DFT results

1. (10-10)-oriented hexagonal EuCdSn surface in P6₃mc, 16.9 Å thick: DFT-PBEsol magnetic moment 2.37 μB/atom
2. YScMn2CSi2 in Cm, (010) surface, 5.5 Å film: DFT (r2SCAN) magnetic moment 0.84 μB/atom
3. monoclinic Ni₃CoPt₂ in Pm: hybrid DFT (HSE06) magnetic moment 0.95 μB/atom
4. Fe3Co2Ni3B4 in Cm: optPBE-vdW magnetic moment 0.61 μB/atom